According to r2SCAN+rVV10, the reaction Si-O + NH3 → Si-NH2 + H-O of one molecule with one Si-O bond in a-TiSi2O6 (TS structure for a 1.63 Å scissile bond chosen as representative, where the attacked silicon has 4 O ligands and the leaving oxygen binds 2 Si at 126° to the bond) (remark: a learned potential made the glass; other bonds change too) has a Bader charge on the attacked Si atom of 3.23 e, an AIM charge on the departing oxygen atom of -1.51 e, a Bader charge on the N atom of the molecule of -1.55 e and a q_Bader(transferred H) of 0.59 e.
At the r2SCAN+rVV10 level, the reaction Si-N + CH3OH → Si-OCH3 + H-N of one molecule with one Si-N bond in a-SiOCN containing 11 at.% H (Si40O40N18C10H14 cell) (at one 1.72 Å bond picked for a low transition state, with the attacked Si bonded to 1 O and 3 N, and the leaving N to 1 H and 2 Si at angles of 116° and 116° to the bond, at the transition state) (remark: the glass is a bond-switching model; the attacked bond doesn't fully break) shows a Bader charge on the attacked Si atom of 3.15 e, an AIM charge on the departing nitrogen atom of -1.87 e, a Bader charge on the O atom of the molecule of -1.31 e and a q_Bader(transferred H) of 0.59 e.
At the r2SCAN+rVV10 level, the reaction Si-CH3 + HBr → Si-Br + CH4 of one molecule with one Si-CH3 bond in methyl-terminated OSG (SiCOH) with Me/Si ≈ 0.33 (Si30C10O55H30 cell) (at one 1.84 Å bond picked for a low product, with the attacked Si bonded to 3 O and 1 C, and the leaving C to 3 H and 1 Si at angles of 111°, 111° and 111° to the bond, in the product) (remark: the glass is a bond-switching model) shows a Bader charge on the attacked Si atom of 3.15 e and a Bader charge on the Br atom of the molecule of -0.71 e.
According to r2SCAN+rVV10, the reaction Si-OH + HBr → Si-Br + H2O of one molecule with one Si-OH bond in a-SiO2 with OH:Si = 1:6 (Si36O75H6 cell) (at one 1.61 Å bond picked as typical, with the attacked Si bonded to 4 O, and the leaving O to 1 H and 1 Si at an angle of 120° to the bond, at the transition state) (remark: the glass is a bond-switching model; leaves out any barrier to the bond's final parting) has a Bader charge on the attacked Si atom of 3.25 e, an AIM charge on the departing oxygen atom of -1.42 e, a Bader charge on the Br atom of the molecule of -0.62 e and a q_Bader(transferred H) of 0.59 e.
At the r2SCAN+rVV10 level, the reaction Si-O + HF → Si-F + H-O of one molecule with one Si-O bond in a-Y2Si2O7 (one Si–O site (1.61 Å) chosen for a low transition state, Si attacked and bonded to 4 O, O leaving and bonded to 1 Si and 2 Y at 88° and 141° to the bond, measured in the product) (remark: a learned potential made the glass; other bonds change too; the molecule splits at another bond first; the attacked bond doesn't fully break) shows a Bader charge on the attacked Si atom of 3.25 e, an AIM charge on the departing oxygen atom of -1.49 e, a Bader charge on the F atom of the molecule of -0.85 e and a q_Bader(transferred H) of 0.68 e.
According to r2SCAN+rVV10, the reaction Si-N + HBr → Si-Br + H-N of one molecule with one Si-N bond in amorphous SiBCN with 8% H (modelled as Si28B24N54C8H10) (at one 1.67 Å bond picked as typical, with the attacked Si bonded to 3 N and 1 C, and the leaving N to 3 Si at angles of 124° and 140° to the bond, with the molecule beside it, before it reacts) (remark: the glass is a bond-switching model; other bonds change too) has a Bader charge on the attacked Si atom of 2.94 e, an AIM charge on the departing nitrogen atom of -2.31 e, a Bader charge on the Br atom of the molecule of -0.16 e and a q_Bader(transferred H) of 0.04 e.
According to r2SCAN+rVV10, the reaction Si-C + HCl → Si-Cl + H-C of one molecule with one Si-C bond in amorphous SiC:H dielectric whose H atomic fraction is 42% (represented by Si40C44H60) (at one 1.88 Å bond picked for a low transition state, with the attacked Si bonded to 3 C and 1 Si, and the leaving C to 2 H and 2 Si at angles of 111°, 111° and 112° to the bond, in the product) (remark: the glass is a bond-switching model) has a Bader charge on the attacked Si atom of 1.93 e, an AIM charge on the departing carbon atom of -0.72 e, a Bader charge on the Cl atom of the molecule of -0.77 e and a q_Bader(transferred H) of 0.00 e.
According to r2SCAN+rVV10, the reaction Si-Si + H2 → Si-H + H-Si of one molecule with one Si-Si bond in amorphous Si40O70 (SiOₓ, x = 1.75) (at the saddle point for a chosen 2.35 Å Si–Si bond whose attacked Si is bonded to 3 O and 1 Si and whose leaving Si is bonded to 3 O and 1 Si at 105°, 112° and 116° to it) (remark: the glass is a bond-switching model; other bonds change too) has a Bader charge on the attacked Si atom of 2.76 e, an AIM charge on the departing silicon atom of 3.15 e, a net Bader charge on the reacting molecule's attacking H of -0.56 e and a q_Bader(transferred H) of -0.45 e.
At the r2SCAN+rVV10 level, the reaction Si-O + H2 → Si-H + H-O of one molecule with one Si-O bond in amorphous Si44O66 (SiOₓ, x = 1.5) (at one 1.66 Å bond picked for a low transition state, with the attacked Si bonded to 2 O and 2 Si, and the leaving O to 2 Si at an angle of 147° to the bond, in the product) (remark: the glass is a bond-switching model) shows a Bader charge on the attacked Si atom of 1.54 e, an AIM charge on the departing oxygen atom of -1.46 e, a net Bader charge on the reacting molecule's attacking H of -0.65 e and a q_Bader(transferred H) of 0.62 e.
At the r2SCAN+rVV10 level, the reaction Si-O + H2 → Si-H + H-O of one molecule with one Si-O bond in amorphous SiO2 (densified) (once the molecule has reacted with one 1.65 Å bond between the attacked Si (bonded to 4 O) and the leaving O (bonded to 2 Si, bond angle 124°), selected for its low transition state) (remark: the glass is a bond-switching model) shows a Bader charge on the attacked Si atom of 3.12 e, an AIM charge on the departing oxygen atom of -1.49 e, a net Bader charge on the reacting molecule's attacking H of -0.65 e and a q_Bader(transferred H) of 0.67 e.
At the r2SCAN+rVV10 level, the reaction Si-H + HCl → Si-Cl + H2 of one molecule with one Si-H bond in silicon-rich hydrogenated amorphous silicon nitride (SiN:H) with 13% H (modelled as Si52N56H16) (at one 1.48 Å bond picked as typical, with the attacked Si bonded to 1 H, 2 N and 1 Si, and the leaving H to 1 Si, before the molecule comes) (remark: the glass is a bond-switching model) shows a Bader charge on the attacked Si atom of 2.14 e and an AIM charge on the departing hydrogen atom of -0.65 e.
At the r2SCAN+rVV10 level, the reaction Si-CH3 + CH3OH → Si-OCH3 + CH4 of one molecule with one Si-CH3 bond in porous carbon-doped oxide (SiCOH) with a methyl-to-silicon ratio of 2:3 (Si27C18O45H54 supercell) (reactant complex at a single typical site: bond length 1.84 Å, Si under attack with 3 O and 1 C neighbors, departing C with 3 H and 1 Si neighbors at 111°, 111° and 111° to the bond) (remark: the glass is a bond-switching model) shows a Bader charge on the attacked Si atom of 3.16 e, an AIM charge on the departing carbon atom of -0.75 e, a Bader charge on the O atom of the molecule of -1.17 e and a q_Bader(transferred H) of 0.61 e.
At the r2SCAN+rVV10 level, the reaction Si-O + NH3 → Si-NH2 + H-O of one molecule with one Si-O bond in a-HfSiO4 (once the molecule has reacted with one 1.6 Å bond between the attacked Si (bonded to 4 O) and the leaving O (bonded to 2 Si, bond angle 130°), selected for its low transition state) (remark: a learned potential made the glass; the attacked bond doesn't fully break) shows a Bader charge on the attacked Si atom of 3.23 e, an AIM charge on the departing oxygen atom of -1.54 e, a Bader charge on the N atom of the molecule of -1.64 e and a q_Bader(transferred H) of 0.67 e.